{"formula": "inverse perovskite Sr3GeO", "sg": "Pnma, no. 62", "case": "(100)-oriented surface, 3.5 Å thin film", "xc": "DFT-r2SCAN", "electron affinity [eV]": 2.35}
{"formula": "K2OsO2Cl4", "sg": "I4/mmm, no. 139", "case": "bromine substituting for chlorine, substituted fraction x = 1/16", "xc": "DFT-HSE06", "computed largest energy gap near the Fermi level [eV]": 3.391, "computed electronic gap between occupied and empty levels [eV]": 3.391}
{"formula": "Pb3SnSSe3", "sg": "P1, no. 1", "case": "neutral lead-site vacancy (site 3 of 3), vs. pure elements, 32 atoms/cell", "xc": "DFT-r2SCAN", "ΔEf [eV]": 1.69}
{"formula": "barium calcium magnesium selenide BaCa2MgSe4", "sg": "Cmcm, no. 63", "case": "arsenic substituting for selenium (next to 4 Ca), substituted fraction x = 1/16", "xc": "DFT-PBEsol", "substitution energy E_sub [eV]": 2.81}
{"formula": "NaMnSi2O6", "sg": "C2/c, no. 15", "xc": "BLYP", "total magnetic moment per atom [μB/atom]": 0.40}
{"formula": "manganese cobalt copper nitride MnCo2CuN", "sg": "P2/m, no. 10", "case": "cadmium substituting for copper, substituted fraction x = 1/6", "xc": "DFT-PBEsol", "substitution energy E_sub [eV]": -0.09}
{"formula": "Sc2SbS", "sg": "Pmmn, no. 59", "xc": "DFT-HSE06", "atomic volume [Å3/atom]": 21.7}
{"formula": "2H-MoS2", "case": "copper substituting for molybdenum, doped with 25% copper", "xc": "DFT-r2SCAN", "remark": "doubtful", "net spin magnetic moment per cell [Bohr magnetons]": 0.131, "largest on-site spin moment [Bohr magnetons]": 0.034}
{"formula": "Ba2InO3Br", "sg": "P4/nmm, no. 129", "case": "(100)-oriented surface, 10.6 Å thin film", "xc": "N12-SX", "electron affinity [eV]": 2.52}
{"formula": "Ga6NAs4Sb", "sg": "Cm, no. 8", "case": "neutral arsenic-site vacancy (site 4 of 4), vs. pure elements, 36 atoms/cell", "xc": "r²SCAN+SOC", "remark": "doubtful: it includes the strain energy of another functional's geometry", "ΔEf [eV]": 2.74}
{"formula": "Cu2HgSnSe3Te", "sg": "Cm", "case": "neutral Sn vacancy, 32-atom cell", "xc": "DFT-r2SCAN", "D(E) averaged from about 0.4 eV below to about 0.4 eV above EF [states/eV per atom]": 0.479}
{"formula": "silver copper tin telluride Ag2CuSnTe4", "sg": "I-42m, no. 121", "case": "(100)-oriented surface, 12.2 Å thin film", "xc": "DFT-r2SCAN", "surface energy σ [J/m^2]": 0.46}
{"formula": "calcium iridium rhodium germanide Ca2IrRhGe4", "sg": "Amm2, no. 38", "case": "bismuth substituting for germanium (next to 1 Ge, 2 Ir and 1 Rh), substituted fraction x = 1/16", "xc": "vdW-DF-cx", "remark": "doubtful: it includes the strain energy of another functional's geometry", "substitution energy E_sub [eV]": 0.77}
{"formula": "TaNi7", "sg": "Fm-3m", "case": "neutral Ni-on-Ta antisite, 32-atom cell", "xc": "DFT-PBEsol", "remark": "doubtful: the run may have ended in a false, metastable or unconverged electronic or spin state", "largest on-site spin moment [Bohr magnetons]": 0.322}
{"formula": "intermetallic TaNi3", "sg": "Pm-3n, no. 223", "case": "neutral tantalum antisite on the nickel site, supercell of 32 atoms, under nickel-rich conditions", "xc": "optPBE-vdW", "remark": "doubtful: it includes the strain energy of another functional's geometry", "ΔEf [eV]": 2.93}
{"formula": "hafnium rhodium arsenide HfRhAs", "case": "(10-10) film, ~11 Å thick, indexed on the ordered crystal's axes, outermost Hf replaced by Ti", "xc": "DFT-HSE06", "D(E) averaged from about 0.2 eV below to about 0.2 eV above EF [states/eV per atom]": 0.286}
{"formula": "lanthanum gold oxide LaAuO3", "sg": "P2_1/m, no. 11", "case": "(100)-oriented surface, 15.3 Å thin film", "xc": "HSEsol", "computed minimum direct band gap [eV]": 3.306}
{"formula": "Ag2Te3S", "sg": "Cc", "case": "(010) surface, 18.1 Å film", "xc": "BEEF-vdW", "remark": "doubtful: it includes the strain energy of another functional's geometry", "surface energy σ [J/m^2]": 0.16}
{"formula": "intermetallic MgHfRhGa", "sg": "F-43m, no. 216", "xc": "DFT-PBEsol", "remark": "doubtful: the k-mesh, or the interpolation on it, may be too coarse", "reflectance R at λ = 589 nm [%]": 41.94, "index of refraction at 589 nm": 3.241, "Im(ñ) at 589 nm": 2.084}
{"formula": "L12 Pt3In", "sg": "Pm-3m, no. 221", "case": "tungsten substituting for indium, substituted fraction x = 1/8", "xc": "SOGGA11", "substitution energy E_sub [eV]": -0.60}
{"formula": "intermetallic Sc6Pd5In", "sg": "C2/m, no. 12", "case": "neutral palladium-site vacancy (site 1 of 3), calculated in a cell of 24 atoms", "xc": "HSE03", "D(E) averaged from about 0.4 eV below to about 0.4 eV above EF [states/eV per atom]": 0.566}
{"formula": "intermetallic MgCu2In", "sg": "Fm-3m, no. 225", "case": "(110)-oriented surface, 4.4 Å thin film", "xc": "DFT-r2SCAN", "mean NN distance [Å]": 2.657, "z_max − z_min of the slab's atomic positions [Å]": 2.797, "minimum interatomic distance [Å]": 2.642}
{"formula": "HgPo", "sg": "P3_121, no. 152", "case": "(10-10)-oriented surface, 13.3 Å thin film", "xc": "DFT-HSE06", "computed minimum direct band gap [eV]": 0.617}
{"formula": "PtTeSe4", "sg": "C2/m, no. 12", "case": "antimony substituting for selenium (2-fold site), substituted fraction x = 1/24", "xc": "r²SCAN+D3(BJ)", "remark": "doubtful: it includes the strain energy of another functional's geometry", "substitution energy E_sub [eV]": -0.19}
{"formula": "intermetallic Au6Sn2Bi", "sg": "C2/c, no. 15", "case": "(001)-oriented surface, 7.0 Å thin film", "xc": "DFT-r2SCAN", "D(E) averaged from about 0.2 eV below to about 0.2 eV above EF [states/eV per atom]": 0.326}
{"formula": "CoAu5", "sg": "P4/mmm", "xc": "EAM (force field)", "modulus of rigidity (Hill average) [GPa]": 33.75, "Young's modulus E in the Hill approximation [GPa]": 95.03, "elastic constant C11 [GPa]": 229.4, "elastic constant C12 [GPa]": 132.1, "elastic constant C13 [GPa]": 159.8, "elastic constant C33 [GPa]": 186.4}
{"formula": "WSTe", "sg": "R3m", "case": "sheet, 1 layer", "xc": "HSE06+D3", "computed band-gap energy [eV]": 1.88}
{"formula": "intermetallic MoIr", "sg": "P4/mmm, no. 123", "case": "(101)-oriented surface, 8.9 Å thin film", "xc": "DFT-PBEsol", "surface energy σ [J/m^2]": 2.82}
{"formula": "MoTaS2Se2", "sg": "P-6m2, no. 187", "case": "neutral sulfur-site vacancy, vs. pure elements, 24 atoms/cell", "xc": "SCAN", "remark": "doubtful: it includes the strain energy of another functional's geometry", "ΔEf [eV]": 2.67}
{"formula": "strontium gallium arsenide Sr3Ga2As4", "sg": "C2/m, no. 12", "case": "zinc substituting for gallium, substituted fraction x = 1/6", "xc": "DFT-PBEsol", "substitution energy E_sub [eV]": 0.19}
{"formula": "intermetallic AuCuAl", "sg": "Ama2, no. 40", "xc": "HSE12s", "remark": "doubtful", "D(E) averaged from about 0.4 eV below to about 0.4 eV above EF [states/eV per atom]": 0.215}
{"formula": "intermetallic Ru2CoNi2Al3", "sg": "R3m, no. 160", "xc": "DFT-r2SCAN", "D(E) averaged from about 0.4 eV below to about 0.4 eV above EF [states/eV per atom]": 0.520, "degree of spin polarisation around EF [%]": -37.95, "largest on-site spin moment [Bohr magnetons]": 2.180}